Computed values

Formula & System & Functional & Result \\
\hline
gaseous Ti2(C10H15N)2(NMe2)4 (C10H15N has SMILES [N-2]C12CC3CC(CC(C3)C1)C2) & from the crystal with space group P21/c, 2 formula units per primitive cell & r2SCAN on an unrelaxed geometry taken from a crystal & energy of the S = 1 state relative to the S = 0 state 220 kJ/mol; energy of the S = 2 state relative to the S = 0 state 541 kJ/mol; energy of the S = 3 state relative to the S = 0 state 897 kJ/mol \\
gaseous Zr(C9H16NO2)2(NEt2)2 (C9H16NO2 has SMILES COCCCN=C(C)C=C(C)[O-]) & from the crystal with space group C2/c, 2 formula units per primitive cell & r2SCAN on an unrelaxed geometry taken from a crystal & energy of the S = 1 state relative to the S = 0 state 252 kJ/mol \\
gaseous Y(C5HMe4)3 (C5HMe4 has SMILES Cc1c(C)c(C)[cH-]c1C) & from the crystal with space group R-3, 2 formula units per primitive cell & r2SCAN on an unrelaxed geometry taken from a crystal & energy of the S = 1 state relative to the S = 0 state 210 kJ/mol \\
gaseous W2Br8S2 & from the crystal with space group P21/c, 2 formula units per primitive cell & r2SCAN on an unrelaxed geometry taken from a crystal & energy of the S = 1 state relative to the S = 0 state 157 kJ/mol; energy of the S = 2 state relative to the S = 0 state 311 kJ/mol; energy of the S = 3 state relative to the S = 0 state 559 kJ/mol \\
gaseous Ru(tmeda)(acac)2 & from the crystal with space group P-1, 2 formula units per primitive cell & r2SCAN on an unrelaxed geometry taken from a crystal & energy of the S = 1 state relative to the S = 0 state 176 kJ/mol \\